Calculated properties

Within HSE, a Ni-for-Ag substitution (NiAg) (site 7 of 8) in Ag8 Au1 In3 in P3m1, no. 156 (1-in-32 replacement) (remark: doubtful) is found to have a substitutional energy of 0.78 eV.